Computed values

Ir [Fm-3m], in tension along [210], other stresses relaxed; r2SCAN meta-GGA; d(Ir–Ir) (most elongated Ir–Ir bond, tensile strain ε = 0%) 2.718 Å; d(Ir–Ir) (most elongated Ir–Ir bond, tensile strain ε = 1%) 2.740 Å; d(Ir–Ir) (most elongated Ir–Ir bond, tensile strain ε = 2.5%) 2.775 Å; d(Ir–Ir) (most elongated Ir–Ir bond, tensile strain ε = 5%) 2.835 Å; d(Ir–Ir) (most elongated Ir–Ir bond, tensile strain ε = 7.5%) 2.899 Å